Calculated properties

Q: What does MVS give for the (11-20) surface of BaSbAs (P3m1) (14.4 Å film)?
A: The theoretical band-gap energy is 0.00 eV.

Task: estimate the PET-MAD-S 1.6 (machine-learned potential) result for neutral Ir_Mg in Mg3Y3IrCuZn (P3, trigonal) (27-atom supercell, elemental reference states).
Answer: defect formation enthalpy ΔHf -0.55 eV

Q: What does MEAM (force field) give for V4Pd (Fmmm, orthorhombic)?
A: The incompressibility is 170 GPa.

Task: estimate the DFT-PBEsol result for ZnIn2Se2S2 (Cmm2, orthorhombic).
Answer: crystallographic density Dx 4.913 g/cm^3, mean nearest-neighbour distance 2.415 Å, unit-cell parameter a 7.878 Å, lattice constant b 8.104 Å, lattice parameter c 5.475 Å and mean Se–neighbor distance (3 nearest neighbors) 2.549 Å

Q: What does PET-OMat-S (machine-learned potential) give for neutral Cu_Tl in CuTl2PbN6O12 (Fmmm, orthorhombic) (44-atom supercell, elemental reference states)?
A: The defect formation enthalpy ΔHf is 2.12 eV.

Task: estimate the DFT-HSE06 result for Re_Cr in C15 NbCr2 (1 in every 16 substituted).
Answer: substitution energy E_sub -1.52 eV

Task: estimate the DFT-PBEsol result for neutral Va_Si in BaCu2Si (R-3m, rhombohedral) (32-atom supercell, elemental reference states).
Answer: defect formation enthalpy ΔHf 2.64 eV

Q: What does PET-OMat-S (machine-learned potential) give for Ag_Pd (site 2 of 3) in Hf4RhPd3 (Pm, monoclinic) (1 in every 12 substituted)?
A: The substitution energy E_sub is 1.56 eV.